- oxidation of the Si–Ge bond in the SiGe cluster model SiH$_{2}$(GeH$_{3}$)-GeH$_{3}$ by HO$_{2}$⁻ in water, stepwise oxidative pathway, 1 M etchant, 6 added explicit waters: PBE0-D3(BJ)/SMD//B3LYP-D4 (remark: this method missed its lab check; ωB97M-V's barriers for Ge and SiGe are far above those from measured etch rates) ΔG‡(25 °C, largest rise from reactants or any earlier minimum) 52.7 kJ/mol, log10 of the reaction rate per bond in 1/s from the Eyring equation at 25 °C with 1 M etchant 3.6
- one Pb adatom on free-standing monolayer h-BN with a tetravacancy (one N and its three neighbours removed) with O substituted at all 6 rim sites: RPBE on r2SCAN+rVV10 geometries (remark: the same calculation in r2SCAN+rVV10 missed its lab check) depth of the deepest binding site below the free-atom energy (positive if bound) 0.06 eV, penetration transition-state energy vs. free atom 1.54 eV, ΔE at the most stable site, relative to an adatom on the defect-free sheet -0.04 eV, energy relative to an adatom on the pristine sheet at the transition state for passing through 1.55 eV
- H2O adsorbed on Ir(111) precovered with 1.9 (EtCp) per nm², 1.61 nm² cell: RPBE//rev-vdW-DF2 (remark: the same calculation in rev-vdW-DF2 missed its lab check on clean surfaces) adsorbate binding energy (negative = attractive) 0.01 eV
- In-Ga-O in the amorphous phase (In:Ga at. ratio 2:1), O atom (bonded to 4 In; 3.11 Å from the defect) at interstitial H (charge -1; as H on metal; nearest metals In at 1.8 Å, Ga at 2.5 Å, Ga at 2.8 Å, Ga at 2.9 Å and Ga at 3.0 Å): LAK on r2SCAN geometries (remark: such values missed their lab check; a learned potential made the glass; usually not the lowest form at this charge; includes a lasting rearrangement of the glass) ¹⁷O C_Q 1.52 MHz
- N_O near the a-HfO$_{2}$/a-InGa$_{3}$Zn$_{2}$O$_{8}$ interface, z = 2.3 Å into a-InGa$_{3}$Zn$_{2}$O$_{8}$ (z = 0 at interface 1), bonding neighbors: 2 Ga, 1 In: HISS (remark: one site in one model; shallow levels aren't counted; includes a wider rearrangement of the stack; a more oxidized form may be more stable; its depth differs with its charge) stable charge state at the a-InGa$_{3}$Zn$_{2}$O$_{8}$ VBM 5 e, thermodynamically stable charge state for E$_{F}$ at the a-InGa$_{3}$Zn$_{2}$O$_{8}$ CBM -1 e
- near-interface V_O, SiO$_{2}$ on Si-strained Si$_{0.75}$Ge$_{0.25}$(001), 2.0 Å into the amorphous SiO2 from interface 1, total charge 0, reaction: Si-Si + NH3 → Si-NH2 + H-Si: HSE06 (remark: one path at one site in one model; an end point may not be fully relaxed; the path dips below its end; not checked against measurements) energy of reaction (final minus initial state) -0.12 eV
- gas-phase formation of Nb(CH$_{3}$O)(CH$_{3}$)$_{2}$Cl$_{2}$ and CH$_{4}$ from Nb(CH$_{3}$)$_{3}$Cl$_{2}$ and CH$_{3}$OH by protonolysis: ωB97X-D3(BJ) activation entropy ΔS‡ at 298 K and 1 bar for the singlet pathway from isolated reactants -183.5 J/(mol K), ΔZPE‡ (singlet, relative to separated reactants) 2.2 kJ/mol
- the aqueous cleavage of the Si-N bond of SiCl(OH)2-NHSiH3 (a cluster model of nitride with leftover Cl) by water (helped by NH3), 3 further explicit waters, etchant at 1 mol/L, associative path: ωB97M-V/SMD//B3LYP-D4 (remark: this method missed its lab check) electronic energy of the pre-reaction complex with respect to the separated reactants -62.8 kJ/mol, TS1 electronic energy relative to infinitely separated reactants (Si-O bond forming, 2 H transfers) -19.1 kJ/mol, ΔE$_{el}$ (separated reactants → INT1 adduct) -73.1 kJ/mol, ΔE$_{elec}$ of the H-transfer transition state TS2 vs. separated reactants -10.6 kJ/mol, electronic energy of the adduct intermediate IM2 with respect to the separated reactants -73.0 kJ/mol, TS3 electronic energy referenced to the free reactants (Si-N bond-breaking and H-transfer step) -49.1 kJ/mol